Calculated properties

With DFT (r2SCAN), we obtain for VAu (space group P4/mmm) (-3% uniaxial strain along [001]) a theoretical band gap of 0.00 eV. Calculations on C<sub>9</sub>H<sub>7</sub>P<sub>3</sub> (space group P-1) with rVV10 yield a volume of 13.0 Å³/atom. Calculations on MoAu<sub>4</sub> (space group C2/m) (+2% biaxial strain in the (010) plane, other dimensions held) with DFT (r2SCAN) yield a density of states within about 0.4 eV of the Fermi level of 0.517 states/eV per atom and a largest spin moment on one atom of 2.327 μB. With rev-vdW-DF2, we obtain for HfRe<sub>2</sub>S<sub>3</sub>Se<sub>2</sub>Te (space group Cm) a theoretical band gap of 0.34 eV. Calculations on Sc<sub>6</sub>Bi<sub>2</sub>SbTe<sub>3</sub> (space group C2/m) (-4.5% biaxial strain in the (001) plane) with DFT (LDA) yield a density of states within about 0.4 eV of the Fermi level of 0.536 states/eV per atom. With Stillinger-Weber (force field), we obtain for Cd<sub>6</sub>S<sub>2</sub>SeTe<sub>3</sub> (space group Cm) a bulk modulus of 49 GPa. With hybrid DFT (HSE06), we obtain for URe<sub>2</sub> (space group Fd-3m) (remark: doubtful) a formation energy of -0.06 eV/atom. Calculations on YFe<sub>4</sub>Cu<sub>3</sub>O<sub>12</sub> (space group Im-3) (spins tetrahedral) with AM05 yield a net magnetic moment of 0.00 μB/atom. Calculations on Sc10Sb3As5Te2 (space group Amm2) with MACE-MPA-0 (machine-learned potential) yield a bulk modulus of 70 GPa. Calculations on Ta<sub>6</sub>CrMo<sub>5</sub> (space group Immm) with r2SCAN+rVV10 yield a volume of 16.2 Å³/atom. Calculations on TiIn<sub>2</sub>AlO<sub>6</sub> (space group R3) (-1% biaxial strain in the (0001) plane) with DFT (r2SCAN) yield a lattice constant a of 5.202 Å, a lattice constant c of 13.89 Å, a density of 6.132 g/cm³, a mean distance to the nearest neighbour of 1.968 Å, a shortest distance from In to its first shell of neighbours of 2.110 Å and a longest distance from In to its first shell of neighbours of 2.302 Å. With vdW-DF-cx, we obtain for C4H9Cl2F3O3PSSb (space group P21/c) a hole mass (harmonic mean over directions) of 3.316 m_e. With DFT (r2SCAN), we obtain for HfAl<sub>2</sub>F<sub>8</sub> (space group C2/m) (on the lattice of HfGa2F8) a bulk modulus of 45 GPa. With GAM, we obtain for Ti3Co2PtSi3 (space group Cm) a density of states within about 0.2 eV of the Fermi level of 0.721 states/eV per atom. Calculations on BeCu2SiS4 (space group Aem2) with DFT (PBEsol) yield a formation energy of -0.65 eV/atom. Calculations on Ag2Al2S3Te (space group C2) (+1.6% uniaxial strain along [001], other dimensions held) with DFT (r2SCAN) yield a mean electron effective mass of 0.22 m_e.